Computed values

Within r2SCAN meta-GGA, a Zn atom (bonded to 4 O; to 5 O without the defect; 2.60 Å from the defect) at an O vacancy holding two H (charge +2; as one H on metal and a hydroxyl; the missing O was bonded to 1 Ga and 3 Zn; nearest metals Ga at 1.6 Å, Zn at 2.1 Å, Zn at 2.1 Å, Zn at 2.6 Å and In at 3.4 Å) in amorphous multicomponent oxide with In, Ga and Zn cations in a mole ratio of 1:3:6 (remark: such values missed their lab check; a learned potential made the glass) is found to have a C_Q(⁶⁷Zn) of 14.8 MHz and an asymmetry η_Q of the quadrupole coupling tensor of 0.35.
Within r2SCAN meta-GGA, a tellurium-for-arsenic substitution in cubic gallium arsenide (charge +1) is found to have an average net Bader charge of 4 gallium atoms at a distance of 2.7 Å from the defect centre of 0.65 e, an average net Bader charge of 2 arsenic atoms at a distance of 4.0 Å from the defect centre of -0.66 e and an average net Bader charge of 9 arsenic atoms at a distance of 4.1 Å from the defect centre of -0.66 e.
Within ωB97M-V//ωB97X-D3(BJ), the gas-phase oxidative addition IrCl(CO)3 + CH3OH → IrH(CH3O)Cl(CO)3 (remark: this method missed its lab check on transition metals' reaction enthalpies) is found to have a ΔH_r(T = 298 K) of 48.7 kJ/mol, a Gibbs free energy of the products relative to the reactants at 100 °C and 1 bar of 110.9 kJ/mol, a Gibbs free energy of the products relative to the reactants at 200 °C and 1 bar of 127.7 kJ/mol, a Gibbs free energy of the products relative to the reactants at 300 °C and 1 bar of 144.3 kJ/mol and a Gibbs free energy of the products relative to the reactants at 400 °C and 1 bar of 160.8 kJ/mol.
An I atom (bonded to 2 La of the surface; accepting 2 H bonds from O) of reacted SiH2I2 (split into H2ISi (on O) and I (on La)) on hydroxylated hexagonal La2O3(0001) surface at a coverage of 10.0 OH nm⁻² (coverage 0.83 per nm²) was studied in HSE06 ΔSCF on r2SCAN+rVV10 geometries (remark: not checked against measurements; one of several forms of this termination; the surface is metastable, as it has a lower form; other products may be lower; a little less sure, as it converged slowly), where its I 3d5/2 binding energy shift relative to I bonded to Si in gas-phase SiH2I2 equals -4.11 eV.
Within HSE06 hybrid DFT, an iron-for-titanium substitution in rutile titanium dioxide (#136) (net spin 3 μB at charge +1 and 4 μB at charge 0) (remark: one charge is never the lowest (negative U); the spin is unsure; a lower electronic state was found; depends on the cell's size; from an extrapolated curve; such barriers missed their lab check, and real ones can be far lower) is found to have a height of the crossing point above the initial-state minimum in the configuration coordinate diagram, electron capture at q = +1 of 0.66 eV and an activation barrier for capture of an electron at charge +1, Marcus model of 0.78 eV.
Within transition-state theory on rev-vdW-DF2//r2SCAN+rVV10, the reaction O-H* + InMe3 → O-InMe2* + CH4 (first ligand exchange) on Si(111), with one OH on each top Si atom (1.15 nm² cell) (remark: r2SCAN+rVV10 missed its lab check on barriers) is found to have a log10(k_f/s⁻¹) at 300 °C starting from the adsorbed pre-reaction complex of 8.2 and a log10(k_f/s⁻¹) at 400 °C starting from the adsorbed pre-reaction complex of 8.8.
a free-standing (211) film of 5 cation layers cut from antipolar orthorhombic (Pbca) Hf0.5Zr0.5O2 (indexed on a 10.0 × 5.2 × 5.1 Å cell, Hf and Zr in alternate planes, with 8 H2O taken up on each face per 90 Å² cell) was studied in PBEsol on r2SCAN+rVV10 geometries (remark: not checked against measurements; some molecules are loosely bound and turn easily; sensitive to the arrangement of H), where its magnitude of the vacuum-level offset between the two faces equals 0.40 eV.
Within r2SCAN+rVV10, the etch step COF2(g) → COF (on 1 Ge and 1 Si) + F (on 1 Si) (COF2 breaking its C-F bond) on bare Si0.5Ge0.5(100) with buckled dimers (p(2×2)) (1.22 nm² cell) (remark: not checked against measurements; one random arrangement of the alloy; the path starts from an adduct; the saddle covers only a later part of the step; the saddle covers only part of the step) is found to have a reverse barrier of 1.93 eV.